Simulation summary

Formula	Symmetry	System	Functional	Result
CaLaZn	I4mm, #107	+0.8% [100] uniaxial strain	MACE-MPA-0 (machine-learned potential)	cell volume per atom 31 Å³ per atom
RuCu2	P-3m1	on the lattice of NiCu2	WC	computed band-gap energy 0.0 eV
skutterudite LaRu4Sb12	-	+0.75% [001] uniaxial strain	PET-OMAD-S (machine-learned potential)	cell volume per atom 23 Å³ per atom
RbAgC2	P4_2/mmc, #131	-	r2SCAN	CBM effective mass 0.41 m_e